According to PBE, HfPd5 (F-43m) has a lattice parameter along the a axis of 7.347 Å, a density of 11.90 g/cc and a mean distance to the closest neighbouring atom of 2.744 Å.

According to PBEsol, tungsten mononitride (P63mc) (-3.6% biaxial strain in the (0001) plane) has a lattice parameter along the a axis of 2.785 Å, a cell length c of 6.574 Å, a density of 14.87 g/cc, a mean distance to the closest neighbouring atom of 2.009 Å, a smallest first-neighbour distance of tungsten of 2.009 Å and a maximum first-shell W–neighbour separation r_max of 2.054 Å. In experiments on unstrained WN (phase not stated), the density is 15940 kg/m³, or 15.94 g/cm³.